{"formula": "zinc-blende ZnS", "sg": "F-43m", "case": "Ti on Zn's site, net spin 0 μB at charge +2 and 1 μB at charge +1", "xc": "DD-r2SCAN", "remark": "such values missed their lab check", "Eem for electron capture at q = +2 (vertical, if radiative) [eV]": 2.60, "vertical excitation energy from the defect level to the CBM, initial charge state +1 [eV]": 3.62, "vertical luminescence energy for valence-band hole capture, initial defect charge +1 [eV]": 0.31, "vertical photoionisation energy for hole release from charge state +2 [eV]": 1.33}
{"formula": "Ge", "case": "Pt at a substitutional site (PtGe), at the measured lattice, charge 0, atom: Pt with 4 Ge at 2.38 to 2.39 Å, part of the defect", "xc": "r²SCAN", "remark": "the ground state's spin is unsure", "net Bader charge on Pt in the ground state [e]": -0.80}
{"formula": "SiO2 on the polar faces of GaN", "case": "N atom (bonded to 1 Si at 1.68 Å and 3 Ga at 1.98 to 2.04 Å; bonded to the added Si; 1.5 Å into the GaN from the interface at the Ga face (0001) of GaN) at a Ga dangling bond (backed by three N) with Si in place of the Ga (charge +2; 1.3 Å into the GaN from the interface at the Ga face (0001) of GaN) in a stack", "xc": "HSE06 ΔSCF", "remark": "atoms' shifts narrowly missed their lab check; one small model of the interface", "N 1s CLS vs. the mean BE in the defect-free GaN interior [eV]": 1.54}
{"formula": "quartz-type GeO2", "case": "H at an interstitial site next to a substitutional F impurity at the O site (H(i)–F(O)), charge 0, atom: O with 2 Ge at 1.76 to 1.79 Å, 2.6 Å from the defect", "xc": "PBEsol ΔSCF on r2SCAN geometries", "remark": "such values missed their lab check", "O 1s XPS chemical shift relative to the defect-free host [eV]": -0.34}
{"formula": "rutile TiO2", "sg": "P42/mnm", "case": "Fe on Ti's site, net spin 3 μB at charge +1 and 4 μB at charge 0", "xc": "r2SCAN + one-dimensional multiphonon theory with HSE06 coupling", "remark": "one charge is never the lowest (negative U); the spin is unsure; depends on the cell's size; other routes probably dominate; such values missed their lab check badly, and real capture can be far faster", "direct nonradiative multiphonon electron capture cross section at room temperature, initial charge state +1 [cm²]": 1.6e-18}
{"formula": "bare Ta(110) substrate", "case": "ordered monolayer of the carboxylic acid C3H6O2 (R-COOH → RCOO* + ½ H2, R = ethyl), 4.35 molecules per nm², 1 per cell", "xc": "rev-vdW-DF2", "remark": "not checked against measurements", "bare-surface work function Φ0 [eV]": 5.01}
{"formula": "gaseous GaH(OMe)", "case": "name: hydrido(methoxo)gallium", "xc": "binary-encounter-Bethe (BEB) theory on Hartree-Fock orbitals with an ωB97M-V threshold", "remark": "this method missed its lab check", "maximum total electron-impact ionization cross section [Å²]": 7.79}
{"formula": "WN", "sg": "Pm-3m", "case": "Sb at an interstitial site (Sb(i))", "xc": "r²SCAN", "remark": "not checked against measurements; it pushes an atom of W off its site", "heat of solution of Sb from bulk antimony [eV]": 5.82}
{"formula": "β-Ga2O3", "case": "Li at an interstitial site next to a substitutional Zn impurity at the Ga site (Li(i)–Zn(Ga)), charge +1, spin 1/2, on the Ga site with 4 O at a mean 1.84 Å, about C1 symmetry, nucleus: Li with 4 O at 1.74 to 2.12 Å, 1 Ga at 2.27 Å and 1 Zn at 2.27 Å, part of the defect, 3.55 Å from the atom with the most spin", "xc": "HSE06", "smallest-magnitude principal component of the ⁷Li HFC tensor [MHz]": -0.48, "⁷Li A-tensor eigenvalue with the second-largest absolute value [MHz]": -0.62, "⁷Li principal hyperfine coupling constant of largest magnitude [MHz]": 0.87}
{"formula": "ordered Hf0.5Zr0.5O2", "sg": "Pc", "case": "substitutional Ta impurity at the Hf site next to a substitutional Sc impurity at the Hf site (TaHf–ScHf), polar orthorhombic phase, Hf and Zr in alternate (001) planes, charge -1, spin 1/2, about C1 symmetry, nucleus: Zr with 7 O at 2.04 to 2.26 Å, 3.44 Å from the atom with the most spin", "xc": "HSE06", "atomic spin population (Voronoi partitioning) [electrons]": 0.009, "s contribution to the site's PAW-sphere spin magnetisation [electrons]": 0.002, "integrated d spin density inside the atomic PAW sphere [electrons]": 0.007}
{"formula": "WSSe homobilayer with atomic sequence S-W-Se-Se-W-S from the bottom, on the sliding pathway from AbA BcB to AbA CaC", "case": "at +4% biaxial strain, sites lettered from the bottom, anions in capitals", "xc": "r2SCAN+rVV10", "remark": "not checked against measurements", "area-normalised energy barrier to interlayer sliding [meV Å⁻²]": 1.556, "maximum interlayer shear stress [MPa]": 404, "monolayer (1L) 2D stiffness C11 [N/m]": 109.2, "monolayer (1L) 2D stiffness C12 [N/m]": 23.8}
{"formula": "a bilayer of H-MoSeTe (Se-Mo-Te from the bottom) on H-MoSeTe (Te-Mo-Se from the bottom) in AbA BcB stacking", "case": "sites lettered from the bottom, anions in capitals", "xc": "rev-vdW-DF2", "remark": "not checked against measurements", "electrostatic potential difference (vacuum above minus vacuum below) [mV]": -75.4, "interlayer shear mode of rigid layers [cm-1]": 17.4, "rigid-layer breathing mode frequency [cm-1]": 28.7, "valence-band splitting Δv(K) between the two highest bands [meV]": 77, "⟨φ⟩_top − ⟨φ⟩_bottom (layer averages of the electrostatic potential at the atoms) [mV]": -73.5}
{"formula": "bond scission of adsorbed CCF2 that gives CCF* and F* on iridium (100)", "xc": "RPBE//rev-vdW-DF2", "transition-state energy relative to the adsorbed reactant [eV]": 0.79}
{"formula": "Zr substituting for Ti in amorphous Ru50Ti50", "case": "mean over sites", "xc": "r²SCAN", "remark": "this method missed its lab check; a learned potential made the glass; some hops don't start from their lowest state; only 1 site gave a value; sites were chosen for an easy hop of the host's atom", "vacancy-mechanism activation energy referenced to Ti self-diffusion, ΔEm − Eb with Eb positive for attraction [eV]": -0.68}
{"formula": "cubic Y2O3", "sg": "Ia-3", "case": "substitutional Ge impurity at the Y site (GeY), on the Y site with 6 O neighbours at a mean 2.28 Å, net spin 1 μB at charge -2 and 0 μB at charge -3", "xc": "r²SCAN", "remark": "the host also self-traps holes; such values missed their lab check", "emission linewidth at 0 K for hole capture by the -3 charge state [eV]": 0.47}
{"formula": "B-Ta2O5", "sg": "C2/c", "case": "substitutional Sn impurity at the Ta site (SnTa), in the growth that favours it most, with chemical potentials relative to the elements of -3.41 eV for Sn and -8.07 eV for Ta", "xc": "r2SCAN with HSE06 band edges", "remark": "not checked against measurements", "ΔEf(q = +1) with the Fermi energy at the VBM [eV]": 1.90}
{"formula": "reaction WO2Cl2(g) + CH3OH(g) → W(s) + CO2(g) + 2 HCl(g) + H2O(g)", "xc": "RPBE//rev-vdW-DF2", "remark": "this method missed its lab check, putting depositions too far uphill", "electronic energy change of the reaction, ΔE [eV]": 1.72, "ΔG at 200 °C with each gas at 1 bar [eV]": 0.40, "ΔG at 300 °C with each gas at 1 bar [eV]": 0.16, "ΔG at 400 °C with each gas at 1 bar [eV]": -0.08}
{"formula": "amorphous InGaZnO_x (In/Ga/Zn molar ratio 1/3/6)", "case": "Zn atom (bonded to 4 O at 1.94 to 2.05 Å) (the higher in coupling of 2 such), defect-free, quenched sample 7", "xc": "LAK on r2SCAN geometries", "remark": "such values missed their lab check; a learned potential made the glass", "⁶⁷Zn quadrupolar coupling constant C_Q [MHz]": 11.4}
{"formula": "RhCl3···HN(CH3)2 reactant complex on the gas-phase protonolysis pathway to Rh(N(CH3)2)Cl2 + HCl", "case": "singlet", "xc": "ωB97X-D3(BJ)", "Hirshfeld partial charge summed over the first reactant's atoms [e]": -0.39}
{"formula": "dried amorphous SiO2, with strained, exposed Si and 1.4 free OH per nm²", "case": "Ru atom (bonded to H and 10 C) of intact adsorbed (benzene)(1,3-cyclohexadiene)ruthenium, coverage 0.69 per nm²", "xc": "r2SCAN ΔSCF on r2SCAN+rVV10 geometries", "remark": "its lab check passed, but had no case like this; one small patch, and a learned potential made the glass; the surface is metastable, as it has a lower form; its calibration, in a metal, may not carry over; less sure for a transition metal in a compound", "Ru 3d5/2 BE (vs. E_vac of the adsorbate-free surface, one-point calibration to experiment) [eV]": 287.82}
{"formula": "one Ar atom on free-standing monolayer h-BN with a 13-atom hole (the three rings about one B) whose 9 rim atoms each carry one H", "xc": "rev-vdW-DF2 on r2SCAN+rVV10 geometries", "remark": "r2SCAN+rVV10 missed its lab check on the few such cases measured", "Ead at the equilibrium physisorption distance (negative means bound) [eV]": -0.113}
{"formula": "BN", "sg": "F-43m", "case": "Cr on B's site, charge +1, spin 1, about Td symmetry, nucleus: B with 4 N at 1.54 to 1.57 Å, 2.62 Å from the atom with the most spin, mean of 12 alike", "xc": "HSE06", "remark": "in a test radical the isotropic part was over 25% off the all-electron value", "smallest-magnitude principal value of the ¹¹B hyperfine tensor [MHz]": 5.42, "intermediate-magnitude principal value of the ¹¹B hyperfine tensor [MHz]": 5.58, "¹¹B hyperfine tensor eigenvalue of largest magnitude [MHz]": 10.3, "core spin-polarisation contribution to the ¹¹B Fermi contact term [MHz]": -0.50}
{"formula": "MgO", "sg": "Fm-3m", "case": "Ti on Mg's site next to a vacancy of Mg, charge -1, spin 1/2, about Cs symmetry, nucleus: O with 5 Mg at 2.11 to 2.16 Å and 1 Ti at 2.14 Å, 2.14 Å from the atom with the most spin", "xc": "r2SCAN on HSE06 geometries", "remark": "in a test radical the isotropic part was over 25% off the all-electron value", "a_iso(¹⁷O) [MHz]": 0.45, "electron–nuclear dipolar coupling constant T for ¹⁷O (A∥ = A_iso + 2T) [MHz]": -0.79}
{"formula": "alpha-Al2O3", "case": "missing O atom next to a substitutional C impurity at the O site (VO–CO), net spin 0 μB at charge +2 and 1 μB at charge +1, in a metastable form at charge +2", "xc": "HSE06", "generalised configuration coordinate offset ΔQ between the +2 and +1 charge states [amu^½ Å]": 4.38, "largest atomic displacement between the +2 and +1 charge states [Å]": 0.74}
{"formula": "Si(100)-(2×1):H,OH with one of each on every dimer and all OH along the same edge of the row", "case": "Si atom (in F2Si; bonded to 2 F, and to O and Si of the surface) of reacted SiF2 (turned into F2HOSi (with OH from the slab, on Si)), coverage 0.85 per nm²", "xc": "HSE06 ΔSCF on r2SCAN+rVV10 geometries", "remark": "not checked against measurements; the surface is metastable, as it has a lower form; other products may be lower", "Si 2p3/2 binding energy shift relative to Si bonded to 2 F in gas-phase SiF2 [eV]": -3.50}
{"formula": "Mo-site Nb next to a Te-site O in an unsupported 2H-MoTe2 monolayer", "xc": "rev-vdW-DF2", "remark": "not checked against measurements", "binding energy (energy released on pairing) for neutral defects [eV]": 0.32}
{"formula": "amorphous HfO2 layer between (001)-oriented TiN electrodes", "case": "Hf atom (bonded to 5 O at 2.02 to 2.19 Å, 1 F at 2.24 Å and 1 N at 2.70 Å; bonded to the added F; 2.7 Å into the amorphous HfO2 from the electrode's outer plane) at interstitial F (1.7 Å into the amorphous HfO2 from the electrode's outer plane) in a stack", "xc": "r²SCAN", "remark": "one small model of the interface; the stack has a lower, rebuilt form; includes a wider rearrangement of the stack; atoms move off their sites", "ground-state net Bader charge on the hafnium atom [e]": 2.73, "number of electrons gained by the core-ionized atom in bands within ~1 eV of EF": 0.54}
{"formula": "thermal ALD of Cu on Cu(111) from [CuI]3, then B2H6", "case": "doses: 10 Pa for 2 s then 100 Pa for 10 s, with 5 s purges", "xc": "a mean-field microkinetic model on r2SCAN+rVV10//rev-vdW-DF2 (worse than guessing on published processes)", "remark": "this model missed its lab check; growth may be false or begin too cold, as the functionals may put it too far downhill; self-limited growth, with solid B favoured", "net number of Cu atoms deposited per unit area per cycle at 100 °C [atoms/nm²]": 0.24, "net number of Cu atoms deposited per unit area per cycle at 300 °C [atoms/nm²]": 1.2, "net number of Cu atoms deposited per unit area per cycle at 400 °C [atoms/nm²]": 2.5}
{"formula": "amorphous InGaZnO_x (In/Ga/Zn molar ratio 2/2/1)", "case": "O atom (of a hydroxyl; neighbours In at 2.16 Å (which has 5 O), In at 2.24 Å (6 O), In at 2.30 Å (6 O); H at 1.020 Å; 1.02 Å from the defect) at interstitial H (charge +1; as a hydroxyl; nearest metals In at 2.3 Å, In at 2.6 Å, In at 2.7 Å, In at 2.7 Å and Ga at 3.0 Å), 1 eV broadening, energy scale calibrated to ZnO's measured peak", "xc": "LAK with a full core hole on r2SCAN geometries", "remark": "not checked against measurements; a learned potential made the glass; includes a lasting rearrangement of the glass", "σ_peak (O K-edge absorption, 1st of 3 peaks) [Mb]": 1.04, "cross section at the 2nd of 3 maxima in the O K-edge NEXAFS [Mb]": 1.21, "O K-edge absorption cross section at the 3rd of 3 peaks [Mb]": 0.40}
{"formula": "reduced-density amorphous InGaZnO4 (ρ = 5.24 g cm⁻³)", "case": "O atom (bonded to 3 In and 1 Ga; 2.48 Å from the defect) at an O vacancy holding one H (charge -1; as H on metal; the missing O was bonded to 1 In, 1 Ga and 1 Zn; nearest metals Ga at 1.5 Å, Zn at 1.7 Å, In at 2.3 Å, Zn at 3.0 Å and Zn at 3.3 Å)", "xc": "r²SCAN", "remark": "such values missed their lab check; a learned potential made the glass; it may ionize in a larger cell; metals trap two of the electrons, and in HSE06 such forms are almost never as stable as charge +1", "¹⁷O quadrupolar coupling constant C_Q [MHz]": -3.39, "asymmetry parameter η of the electric field gradient tensor": 0.46}
{"formula": "Ru(acac)3* → Ru(CH3C(O)CHC(CH2)O)(acac)2* + H* step on ruthenium (10-15) bearing 4.1 adsorbed CH3 per nm²", "case": "1.69 nm² cell, acac: acetylacetonate", "xc": "r2SCAN+rVV10//rev-vdW-DF2", "remark": "the same calculation in rev-vdW-DF2 missed its lab check on clean surfaces' barriers; any barrier to entering the layer is left out", "apparent activation energy relative to the gas-phase reactant [eV]": -3.02}
{"formula": "amorphous In-Ga oxide (In:Ga = 1:2)", "case": "In atom (with a share of the trapped electrons; neighbours O at 2.13, 2.14, 2.22 and 2.25 Å; H at 2.33 Å; nearest metal Ga at 2.62 Å; 1.63 Å from the defect) at an O vacancy holding one H (charge -1; as H on metal; the missing O was bonded to 2 In and 1 Ga; nearest metals In at 1.6 Å, Ga at 1.8 Å, In at 2.5 Å, Ga at 3.1 Å and Ga at 3.3 Å)", "xc": "HSE06 ΔSCF on r2SCAN geometries", "remark": "not checked against measurements; a learned potential made the glass; metals trap two of the electrons, and in HSE06 such forms are almost never as stable as charge +1; without the cell's charged background, about 0.2 eV higher per unit of positive charge", "XPS chemical shift ΔEb of the In 3d level relative to its mean in the defect-free film [eV]": -0.55}